Calculated properties

| formula | symmetry | case | theory | remark | result |
|---|---|---|---|---|---|
| a-In–Ga–Zn–O with cation ratio In:Ga:Zn = 1:3:6 | - | O atom (bonded to 1 Ga and 2 Zn; 3.08 Å from the defect) at an O vacancy holding one H (charge +1; as H on metal; the missing O was bonded to 1 Ga and 3 Zn; nearest metals Zn at 1.8 Å, Zn at 1.8 Å, Zn at 2.7 Å, Zn at 2.9 Å and Ga at 2.9 Å) | r2SCAN | such values missed their lab check; a learned potential made the glass; includes a lasting rearrangement of the glass | quadrupole coupling C_Q of ¹⁷O 5.20 MHz; field-gradient asymmetry η 0.59 |
| bare m-HfO2(001) surface | - | surface Hf atom (bonded to 5 O and H, and to C of the adsorbate; 0.8 Å below the adsorbate-free surface's top heavy atom) beside intact adsorbed ZnEt2, coverage 0.95 × 10¹⁴ cm⁻² | r2SCAN ΔSCF on r2SCAN+rVV10 geometries | its lab check passed, but had no case like this; the surface is metastable, as it has a lower form; its calibration, in a metal, may not carry over; less sure for a transition metal in a compound | core-level Hf 4f7/2 binding energy (from the vacuum level of the adsorbate-free surface, calibrated to one measured line) 22.36 eV |
| clean bixbyite In2O3(111) surface | - | Mo atom (bonded to 2 O and 2 Cl, and to O of the surface) of intact adsorbed MoO2Cl2, coverage 0.56 × 10¹⁴ cm⁻² | r2SCAN on r2SCAN+rVV10 geometries | at best metastable, as a reacted form is lower; less sure, as electrons probably drifted into a level that the hole pulls down | Bader charge of Mo (with the core hole, counting its charge) 2.18 e; adsorbate's gain of Bader electrons with the core hole (which overstates the charge transfer) 0.60 |
| alpha-cristobalite SiO2 (101) surface carrying 4.9 × 10¹⁴ single silanols/cm² | - | band of the antisymmetric Si-O stretch of O bonded to two Si (one mode per cell) at the reacting site before the step O-SiMe3* + InMe3 → O-InMe2* + SiMe4 (earlier: SiMe3(NMe2) binds at O-H and loses NMe2 as HNMe2), simulation cell of 1.6 nm² | rev-vdW-DF2 | - | mean length of the stretching bonds 1.640 Å |
| gaseous HfO2 | - | name: hafnium dioxide | ωB97M-V//ωB97X-D3(BJ) | - | adiabatic electron affinity 2.07 eV |
| amorphous Ga-Zn oxide (Ga:Zn = 1:1) | - | O atom (bonded to 1 Ga and 3 Zn; 2.84 Å from the defect) at an O vacancy (charge +2; the missing O was bonded to 2 Ga and 1 Zn; nearest metals Zn at 2.0 Å, Ga at 2.2 Å, Ga at 2.9 Å, Zn at 3.3 Å and Ga at 3.5 Å) | r2SCAN | not checked against measurements; a learned potential made the glass; without the cell's charged background, about 0.2 eV higher per unit of positive charge; with the core hole its sign may differ | initial-state O 1s binding-energy shift (relative to its element's mean in the defect-free film) -0.33 eV; initial-state O 1s binding-energy shift (relative to the same atom without the defect) 0.12 eV |
| alpha-Al2O3 | No. 167 | Mg–Cu defect pair (Mg(Al)–Cu(i)), charge -1, spin 1/2, about C3 symmetry, nucleus: Al with 3 O at 1.79 Å and 1 Cu at 2.12 Å, with the most spin | PBEsol on HSE06 geometries | this charge is never the stable one | quadrupole coupling eQVzz/h of ²⁷Al -12.9 MHz; net spin on the atom (in its Voronoi cell) 0.205 electrons |
| bare TiN(100) | - | ordered monolayer of the thiol C11H25NS (R-SH → RS* + ½ H2, R = 11-aminoundecyl), 3.2 molecules per nm², 2 per cell | rev-vdW-DF2 | this kind of calculation missed its lab check; such changes were mostly too negative | change in work function on coating -0.15 eV |
| the aqueous cleavage of the Si-N bond of Si(NH2)F2-N(SiH3)2 (a cluster model of silicon nitride) by water (helped by H3PO4) | - | 3 further explicit waters, etchant at 1 mol/L, associative path | ωB97M-V/C-PCM//B3LYP-D4 | this method missed its lab check; probably overstates the barrier, as another protonated group would leave first; another of the molecules may react from a side branch more easily; ωB97M-V's Si-N barriers are far below those from measured etch rates | Gibbs energy barrier at 25 °C (largest rise from the reactants or any minimum reached first) 54.7 kJ/mol; log10 of the Eyring rate per bond in s⁻¹ (25 °C, 1 mol/L of etchant) 3.2 |
| gaseous CuCl(C2H4) | - | name: chloro(ethylene)copper | G0W0@ωB97X-D3(BJ)//ωB97X-D3(BJ) | not checked against measurements | binding energy of occupied level 13 (counted from the highest, with levels of like energy grouped) 22.8 eV; binding energy of occupied level 14 (counted from the highest, with levels of like energy grouped) 26.3 eV |
| Ru | No. 194 | ordered alloy with Se substituting for 1 of 16 Ru atoms, neutral Ru15Se cell of symmetry Pm, in tension along [0001], other stresses relaxed | r2SCAN | run without spin, though a magnetic state lies lower at the highest stress; the cell distorts with no load, and only one orientation of that was followed | strain energy (at 11.2% tensile strain) 173.5 meV/atom; strain energy (at 12.5% tensile strain) 200.8 meV/atom |
| zinc-blende GaAs | - | Si–vacancy defect pair (Si(Ga)–V(Ga)), charge -1, spin 1/2, about C1 symmetry, nucleus: Ga with 4 As at 2.45 to 2.48 Å, 2.45 Å from the atom with the most spin | PBEsol on HSE06 geometries | the isotropic part lacks core polarization | isotropic ⁶⁹Ga hyperfine coupling a -9.12 MHz; axial ⁶⁹Ga hyperfine coupling b (A∥ = a + 2b) 3.61 MHz |
| rhombohedral perovskite LaAlO3 | - | La-site B (B(La)) | DD-RSH-CAM | - | lowest stable charge -2 e |
| alpha-quartz GeO2 | - | Hf–P defect pair (Hf(Ge)–P(Ge)), charge 0, spin 1/2, about C1 symmetry, nucleus: Hf with 5 O at 1.92 to 2.23 Å, part of the defect, 4.63 Å from the atom with the most spin | PBEsol on HSE06 geometries | this charge is never the stable one; the isotropic part lacks core polarization | isotropic ¹⁷⁷Hf hyperfine coupling a 10.4 MHz; axial ¹⁷⁷Hf hyperfine coupling b (A∥ = a + 2b) 0.67 MHz |
| germanium and cerium co-doped tetragonal-phase Hf0.5Zr0.5O2 (P42/nmc), at 6.25% and 6.25% of cation sites, respectively | - | fully relaxed Hf14Zr14Ge2Ce2O64 supercell, one special quasi-random structure | r2SCAN | not checked against measurements | shortest edge of the pseudocubic cell 5.086 Å; middle edge of the pseudocubic cell 5.098 Å; longest edge of the pseudocubic cell 5.253 Å |
| anatase TiO2 | No. 141 | N at an interstitial site (N(i)), most stable configuration on the diffusion path | PBEsol | not checked against measurements | lowest principal value of the elastic dipole (positive if it expands the crystal) (charge -1, Fermi level at the valence band top) 2.6 eV; middle principal value of the elastic dipole (positive if it expands the crystal) (charge -1, Fermi level at the valence band top) 4.3 eV; highest principal value of the elastic dipole (positive if it expands the crystal) (charge -1, Fermi level at the valence band top) 6.0 eV |
| hydrogen-passivated Si0.5Ge0.5(100)-2×1 surface with a single H bonded to every dimer atom | - | etch step F2(g) → F (on a further Si) + F (on the site's own Ge), with the surface's Si-Ge and Ge-Si parted, and Si-Ge formed (the first reaction of F2 near the Ge-Ge back bond of (*Ge)(*Si)(*SiH)GeH), at a site with one Ge that starts bonded to H at 1.54, Si at 2.40, Si at 2.46 and Ge at 2.44 Å, 1.22 nm² cell | r2SCAN+rVV10 | its k-points omit Γ, so the gap may be too wide; one random arrangement of the alloy | highest occupied level of the slab (before the step, relative to vacuum) -5.06 eV; lowest unoccupied level of the slab (before the step, relative to vacuum) -3.38 eV |
| MoC | No. 187 | Zn at an interstitial site (Zn(i)) | RPBE on r2SCAN geometries | not checked against measurements | solution energy (against bulk Zn) 6.75 eV |
| single Au atom adsorbed on Cu(100) at a biaxial strain of −1.5% | - | - | transition-state theory on r2SCAN+rVV10 | not checked against measurements | rate per path of hopping in the easiest direction (25 °C) 500 s⁻¹; rate per path of hopping in the easiest direction (100 °C) 42000 s⁻¹; rate per path of hopping in the easiest direction (250 °C) 6.7e+06 s⁻¹; rate per path of hopping in the easiest direction (400 °C) 1.1e+08 s⁻¹ |
| monoclinic ZrO2 | P21/c | Al on Zr's site next to interstitial H, charge -1, spin 1/2, about C1 symmetry, nucleus: H with 1 O at 0.97 Å, part of the defect, 2.6 Å from the atom with the most spin | DD-PBE0 on HSE06 geometries | this charge is never the stable one | isotropic ¹H hyperfine coupling a 2.83 MHz; axial ¹H hyperfine coupling b (A∥ = a + 2b) 2.16 MHz; net spin on the atom (in its Voronoi cell) 0.009 electrons |
| heavily zinc-doped BAs (F-43m, 2.3×10²¹ dopant atoms/cm³ on 6.25% of the boron sites) | - | periodic charge-neutral doping, pristine r2SCAN lattice constants, SOC not included | HSE06 on r2SCAN geometries | not checked against measurements | Fermi level below the valence band edge (undoped host with as many holes in rigid bands) 0.592 eV; density of states at the Fermi level (undoped host with as many holes in rigid bands) 6.4e+21 per eV per cm³ |
| amorphous SiOCN with 11% H (modelled as Si40O40N18C10H14) | - | reaction Si-O + HCl → Si-Cl + H-O of one molecule with one Si-O bond, at the bond with the lowest transition state found | rev-vdW-DF2 on r2SCAN+rVV10 geometries | barely checked against measurements; the glass is a bond-switching model; probably about 0.2 eV too low, to judge by coupled cluster on molecules | activation barrier (from the molecule's lowest state beside the bond) 0.92 eV |
| SiH3N(CH3)2/iPr-dad-covered CoSi2(111) (Si-terminated, 0.7 iPr-dad/nm²) | - | 1.49 nm² cell, iPr-dad: 1,4-diisopropyl-1,4-diazabutadiene | rev-vdW-DF2 | this method missed its lab check on clean surfaces; it may split as it lands; the clean surface's cell may differ in width | change in adsorption energy from the clean surface (positive if weaker) 0.06 eV |
| InAlP2 (P-4m2) with 1.56% of the P sites occupied by Se (3.4×10²⁰ cm⁻³) | - | ordered alloy, periodically repeated neutral dopants, lattice constants fixed at the undoped r2SCAN values, no SOC | TASK on r2SCAN geometries | not checked against measurements | Fermi level above the conduction band edge (undoped host with as many electrons in rigid bands) 0.064 eV; density of states at the Fermi level (undoped host with as many electrons in rigid bands) 2.7e+21 per eV per cm³ |
| arsenic vacancy near the HfO2/GaAs(110) interface | - | depth 5.0 Å into GaAs from interface 1 (top GaAs(110)/HfO2 interface), bonded to 4 Ga | HSE06 | one site in one model | net spin moment (charge state +1) 0.00 μB; shortest distance across the vacancy, Ga-Ga (charge state +1) 2.87 Å |
| 4H-SiC | P63mc | Cl on C's site, 4H polytype, charge +3, C3v symmetry | r2SCAN | - | mean distance from Cl to 4 Si neighbours (for the defect's Cl) 2.294 Å; net spin moment 0 μB |
| a-In-Ga-O (cation ratio In:Ga = 3:1) | - | O atom (neighbours Ga at 1.95 Å (which has 6 O), In at 2.00 Å (4 O), In at 2.08 Å (5 O)), melt-quench model no. 5, without defects, 1 eV smearing, energy calibration from the experimental ZnO peak position | r2SCAN with a full core hole | such values missed their lab check; a learned potential made the glass | onset of the O K-edge absorption (where the cross-section reaches 0.25 Mb) 531.22 eV; centroid of the O K-edge absorption (over 528 to 548 eV) 538.61 eV; peak energy of the O K-edge absorption (1st of 5 peaks) 532.4 eV; peak energy of the O K-edge absorption (2nd of 5 peaks) 535.2 eV; peak energy of the O K-edge absorption (3rd of 5 peaks) 538.5 eV; peak energy of the O K-edge absorption (4th of 5 peaks) 540.4 eV |
| silicon-rich hydrogenated amorphous silicon nitride (SiN:H) with 13% H (modelled as Si52N56H16) | - | reaction Si-H + H2 → Si-H + H2 of one molecule with one Si-H bond, at one 1.5 Å bond picked for a low transition state, with the attacked Si bonded to 1 H, 1 N and 2 Si, and the leaving H to 1 Si | r2SCAN on r2SCAN+rVV10 geometries | not checked against measurements; the glass is a bond-switching model | energy of the molecule beside the bond before it reacts (relative to the free gas and the empty glass) 1.49 eV |
| the reaction SiHCl3* → SiCl3* + H* on Co/Si-terminated CoSi(100) precovered with 20.5 Co per nm² | - | 1.17 nm² cell | RPBE//rev-vdW-DF2 | it may split as it lands; the path may rise further; only an estimate, as no saddle converged; further bonds break past the saddle; the reactant is unbound in this method, so this means little | activation barrier from the adsorbed reactant 0.84 eV |
| α-AlF3(01-12) at its sixfold site | - | reaction Al(THF)* + THF(g) → Al(THF)2* at a top Al atom (originally bonded to 6 F), 1.92 nm² cell | rev-vdW-DF2//r2SCAN+rVV10 | not checked against measurements; a state may be metastable | reaction energy of the ligand's uptake -0.24 eV |
| Nb4N3 | No. 139 | N-site Pt (Pt(N)), energetically preferred site among the inequivalent ones | PBEsol on r2SCAN geometries | not checked against measurements | solution energy (against bulk Pt and N2) 6.84 eV |
| cubic ZnS (F-43m) with I at 3.12% of the S positions and a dopant density of 8.0 × 10²⁰ /cm³ | - | periodic charge-neutral doping, pristine r2SCAN lattice constants, SOC not included | r2SCAN | not checked against measurements; the sampled k-points may miss some valleys | Fermi level above the conduction band edge (undoped host with as many electrons in jellium) 1.013 eV |